Computed values

Crystal; System; Method; Remark; Result
low-density amorphous InGaZnO4 (4.75 g/cm³); "Ga atom (bonded to 4 O; 3.78 Å from the defect) at interstitial H (charge +1; as a hydroxyl; nearest metals In at 2.5 Å, In at 2.6 Å, In at 2.7 Å, Zn at 2.9 Å and Ga at 3.2 Å)"; LAK on r²SCAN geometries; "such values missed their lab check; a learned potential made the glass; the sign means little, as η is near 1"; NQCC C_Q for Ga-71 18.9 MHz
Ga2O3 (amorphous); "Ga atom (with a share of the trapped electrons; neighbours O at 1.89, 1.94 and 1.95 Å; nearest metal Ga at 2.49 Å; 1.63 Å from the defect) at an O vacancy holding one H (charge -1; as H on metal; the missing O was bonded to 3 Ga; nearest metals Ga at 1.6 Å, Ga at 1.6 Å, Ga at 2.1 Å, Ga at 3.3 Å and Ga at 3.4 Å)"; LAK on r²SCAN geometries; "such values missed their lab check; a learned potential made the glass; metals trap two of the electrons, and in HSE06 such forms are almost never as stable as charge +1"; "NQCC C_Q for Ga-71 -30.5 MHz; quadrupolar asymmetry parameter ηQ 0.16"
amorphous In-Ga oxide (In:Ga = 1:5); "Ga atom (bonded to 4 O; 3.40 Å from the defect) at an O vacancy (charge +2; the missing O was bonded to 1 In and 2 Ga; nearest metals Ga at 2.0 Å, In at 2.4 Å, Ga at 2.5 Å, Ga at 3.4 Å and Ga at 3.7 Å)"; HSE06 on r²SCAN geometries; "such values missed their lab check; a learned potential made the glass; the structure isn't a minimum in HSE06; includes a lasting rearrangement of the glass"; NQCC C_Q for Ga-71 13.0 MHz
amorphous multicomponent oxide with In, Ga and Zn cations in a mole ratio of 3:1:1; "Ga atom (bonded to 4 O; 3.24 Å from the defect) at interstitial H (charge +1; as a hydroxyl; nearest metals In at 2.6 Å, In at 2.6 Å, In at 3.0 Å, Ga at 3.2 Å and In at 3.8 Å)"; HSE06 on r²SCAN geometries; "such values missed their lab check; a learned potential made the glass"; NQCC C_Q for Ga-71 12.3 MHz
amorphous In-Ga-Zn oxide (In:Ga:Zn = 1:4:1); "Ga atom (bonded to 5 O; 2.39 Å from the defect) at an O vacancy holding two H (charge 0; as two H on metals; the missing O was bonded to 3 Ga; nearest metals Ga at 1.8 Å, Ga at 2.0 Å, Ga at 2.4 Å, Ga at 2.8 Å and Zn at 3.2 Å)"; r²SCAN; "such values missed their lab check; a learned potential made the glass"; "NQCC C_Q for Ga-71 20.6 MHz; quadrupolar asymmetry parameter ηQ 0.72"
amorphous Ga-Zn oxide (Ga:Zn = 2:1); "Ga atom (bonded to 4 O; 3.19 Å from the defect) at an O vacancy holding one H (charge +1; as H on metal; the missing O was bonded to 2 Ga and 1 Zn; nearest metals Ga at 1.8 Å, Zn at 2.0 Å, Ga at 2.5 Å, Zn at 3.1 Å and Ga at 3.3 Å)"; LAK on r²SCAN geometries; "such values missed their lab check; a learned potential made the glass"; NQCC C_Q for Ga-71 -15.2 MHz
amorphous multicomponent oxide with In, Ga and Zn cations in a mole ratio of 3:2:1; Ga atom (bonded to 4 O at 1.83 to 1.89 Å), sample 2, generated by quenching, no defect introduced; r²SCAN with semicore states; "such values missed their lab check; a learned potential made the glass"; NQCC C_Q for Ga-71 10.0 MHz
amorphous multicomponent oxide with In, Ga and Zn cations in a mole ratio of 1:2:1; "Ga atom (bonded to 4 O; 2.55 Å from the defect) at an O vacancy holding two H (charge +2; as one H on metal and a hydroxyl; the missing O was bonded to 1 In, 2 Ga and 1 Zn; nearest metals Ga at 1.7 Å, Ga at 2.2 Å, In at 2.4 Å, Zn at 2.5 Å and Zn at 3.6 Å)"; r²SCAN; "such values missed their lab check; a learned potential made the glass; the sign means little, as η is near 1"; "NQCC C_Q for Ga-71 18.7 MHz; quadrupolar asymmetry parameter ηQ 0.91"